Task: estimate the HSE06 result for Pd$_{2}$CuSn (P4/mmm) (at 6 GPa).
Answer: frequency of the lowest Γ-point optical mode (negative values denote imaginary frequencies) 113.4 cm⁻¹

Task: estimate the PET-OMat-S (machine-learned potential) result for PdNi$_{2}$Ge$_{4}$ (R$\bar{3}$m).
Answer: frequency of the lowest Γ-point optical mode (negative values denote imaginary frequencies) 86.53 cm⁻¹

Q: What does PBEsol give for CsNa$_{2}$NbO$_{4}$ (I$\bar{4}$2m)?
A: The frequency of the lowest Γ-point optical mode (negative values denote imaginary frequencies) is 92.43 cm⁻¹, the average high-frequency dielectric constant is 3.013, the long-wavelength index of refraction (isotropic average) is 1.736 and the double refraction (n$_{e}$ − n$_{o}$) is 0.015.

Task: estimate the MACE-MPA-0 (machine-learned potential) result for Al$_{5}$P$_{4}$As (R$\bar{3}$m).
Answer: frequency of the lowest Γ-point optical mode (negative values denote imaginary frequencies) 76.13 cm⁻¹

Task: estimate the r²SCAN result for KMgBi (P4/nmm).
Answer: frequency of the lowest Γ-point optical mode (negative values denote imaginary frequencies) 57.95 cm⁻¹

Task: estimate the PBEsol result for Pt$_{2}$PdCo$_{3}$ (P3m1).
Answer: frequency of the lowest Γ-point optical mode (negative values denote imaginary frequencies) 48.47 cm⁻¹

Q: What does PBEsol give for GaAlO$_{3}$ (R3m)?
A: The frequency of the lowest Γ-point optical mode (negative values denote imaginary frequencies) is 176.0 cm⁻¹, the average high-frequency dielectric constant is 3.813, the long-wavelength index of refraction (isotropic average) is 1.953 and the double refraction (n$_{e}$ − n$_{o}$) is -0.096.

Task: estimate the PET-MAD-S 1.6+D3(BJ) (machine-learned potential) result for MgHg$_{2}$Te$_{3}$ (Cmc2$_{1}$).
Answer: frequency of the lowest Γ-point optical mode (negative values denote imaginary frequencies) 19.17 cm⁻¹

Q: What does PET-OMAD-S (machine-learned potential) give for PbMgSSe (P2/m)?
A: The frequency of the lowest Γ-point optical mode (negative values denote imaginary frequencies) is -69.34 cm⁻¹.

Q: What does PBEsol give for Mg$_{4}$MnSe$_{4}$Te (I$\bar{4}$)?
A: The frequency of the lowest Γ-point optical mode (negative values denote imaginary frequencies) is 68.08 cm⁻¹.

Task: estimate the PET-OMAD-S (machine-learned potential) result for BaAu$_{2}$HfS$_{4}$ (I222).
Answer: frequency of the lowest Γ-point optical mode (negative values denote imaginary frequencies) 37.37 cm⁻¹

Task: estimate the rVV10 result for CS$_{2}$ (P4$_{2}$/mnm).
Answer: frequency of the lowest Γ-point optical mode (negative values denote imaginary frequencies) 58.66 cm⁻¹

Task: estimate the SevenNet-0 (machine-learned potential) result for Cu2CdSiS2Te2 (C2).
Answer: frequency of the lowest Γ-point optical mode (negative values denote imaginary frequencies) 45.59 cm⁻¹

Q: What does MACE-MPA-0 (machine-learned potential) give for Co2In2SnSb (R3m)?
A: The frequency of the lowest Γ-point optical mode (negative values denote imaginary frequencies) is 75.06 cm⁻¹.

Q: What does PET-OMat-S (machine-learned potential) give for D022 TaAl3 (I4/mmm)?
A: The frequency of the lowest Γ-point optical mode (negative values denote imaginary frequencies) is 164.8 cm⁻¹.

Q: What does PBEsol give for Sc4CoCu2Ga (R-3m)?
A: The frequency of the lowest Γ-point optical mode (negative values denote imaginary frequencies) is 83.15 cm⁻¹.

Task: estimate the LDA result for CSe$_{2}$ (P4$_{2}$/mnm) (at 1 GPa).
Answer: frequency of the lowest Γ-point optical mode (negative values denote imaginary frequencies) 17.74 cm⁻¹

Q: What does LDA give for V$_{2}$Ga (Cmcm)?
A: The frequency of the lowest Γ-point optical mode (negative values denote imaginary frequencies) is 163.5 cm⁻¹.

Task: estimate the r2SCAN+D3(BJ) result for C$_{16}$H$_{6}$N$_{4}$O$_{4}$ (P2$_{1}$) (at 6 GPa).
Answer: frequency of the lowest Γ-point optical mode (negative values denote imaginary frequencies) 48.43 cm⁻¹

Task: estimate the r²SCAN result for ZrCo3Al2 (P4/mmm).
Answer: frequency of the lowest Γ-point optical mode (negative values denote imaginary frequencies) 123.4 cm⁻¹

Task: estimate the PET-OMat-S (machine-learned potential) result for Cd$_{4}$Mg$_{4}$Se$_{7}$Te (Pmm2).
Answer: frequency of the lowest Γ-point optical mode (negative values denote imaginary frequencies) 35.57 cm⁻¹

Q: What does MACE-MPA-0 (machine-learned potential) give for Cr$_{2}$NbVO$_{8}$ (P2/m)?
A: The frequency of the lowest Γ-point optical mode (negative values denote imaginary frequencies) is -186.7 cm⁻¹.

Q: What does MACE-MPA-0 (machine-learned potential) give for Sc$_{2}$TaNbN$_{4}$O$_{2}$ (Pm)?
A: The frequency of the lowest Γ-point optical mode (negative values denote imaginary frequencies) is 104.0 cm⁻¹.

Task: estimate the GFN1-xTB (tight binding) result for Cu$_{2}$ZnBr$_{2}$I$_{2}$ (P1).
Answer: frequency of the lowest Γ-point optical mode (negative values denote imaginary frequencies) 56.84 cm⁻¹